Calculated properties

At the rSCAN level, Pd5CdSe (P4/mmm, #123) (in the unit cell of Pd5InSe) shows an average DOS within approximately ±0.2 eV of the Fermi level of 0.305 states/eV per atom.
At the WC level, cubic perovskite BaNbO3 shows an average DOS within approximately ±0.2 eV of the Fermi level of 0.242 states/eV per atom.
At the vdW-DF-cx level, BaMg2AuZn (I4mm, #107) shows an average DOS within approximately ±0.2 eV of the Fermi level of 0.673 states/eV per atom.
At the HSE06 hybrid DFT level, LiTiCu4 (F-43m) (on the lattice of LiZrCu4) shows an average DOS within approximately ±0.2 eV of the Fermi level of 0.556 states/eV per atom.
According to OFR2, AuPd2In (P4/mmm) has an average DOS within approximately ±0.2 eV of the Fermi level of 0.189 states/eV per atom and a mean carrier speed at the Fermi energy of 6.213 10⁵ m/s.
According to DFT (PBEsol), HfTiSi (P4/nmm, #129) has an average DOS within approximately ±0.2 eV of the Fermi level of 0.797 states/eV per atom, a GH of 69.54 GPa, an E_VRH of 180.3 GPa, an intraband plasma frequency ωp (isotropic average) of 3.856 eV, an ab-plane unscreened plasma frequency of 4.163 eV and a c-axis Drude plasma frequency of 3.151 eV.
According to DFT-LDA, Mo3IrCuAl3 (P3m1, #156) (remark: doubtful: the average over energy may be far from the value at the Fermi level itself, and can even change the other way) has an average DOS within approximately ±0.2 eV of the Fermi level of 0.531 states/eV per atom.
According to r2SCAN meta-GGA, SrMnCoP2 (I-4m2, #119) (in the unit cell of SrMnIrP2) has an average DOS within approximately ±0.2 eV of the Fermi level of 0.481 states/eV per atom.
According to SOGGA, BaCu2AsP (I4mm, #107) (in the unit cell of BaRh2AsP) has an average DOS within approximately ±0.2 eV of the Fermi level of 0.497 states/eV per atom.
At the r2SCAN+D3(BJ) level, HfSnS2Se2 (Cm) (-4.5% uniaxial strain along [001]) shows an average DOS within approximately ±0.2 eV of the Fermi level of 0.057 states/eV per atom, a strain energy Es of 15.86 meV per atom and a uniaxial stress (tension positive) of -4.648 GPa.
According to rev-vdW-DF2, RhZnSn (F-43m, #216) (in the unit cell of AgZnSn) has an average DOS within approximately ±0.2 eV of the Fermi level of 0.592 states/eV per atom and a mean carrier speed at the Fermi energy of 7.225 10⁵ m/s.
At the MS0 level, CaCuAs (P63/mmc) shows an average DOS within approximately ±0.2 eV of the Fermi level of 0.116 states/eV per atom.
According to vdW-DF2, CuAl4 (R-3m) has an average DOS within approximately ±0.2 eV of the Fermi level of 0.399 states/eV per atom.
According to rev-vdW-DF2, Pt3Zn (Cmmm, #65) has an average DOS within approximately ±0.2 eV of the Fermi level of 0.720 states/eV per atom and a mean carrier speed at the Fermi energy of 5.064 10⁵ m/s.
According to DFT-LDA, YAuNiGe2 (I-4m2, #119) has an average DOS within approximately ±0.2 eV of the Fermi level of 0.415 states/eV per atom.
According to DFT (PBEsol), WTaRuNi (Pmmm, #47) (in the unit cell of WMoRuNi) has an average DOS within approximately ±0.2 eV of the Fermi level of 0.677 states/eV per atom, a mean carrier speed at the Fermi energy of 5.221 10⁵ m/s, a maximum atom-resolved spin moment of 0.000 Bohr magnetons, an intraband plasma frequency ωp (isotropic average) of 6.927 eV and a (ρλ)_avg over directions of 6.569 10⁻¹⁶ Ω m².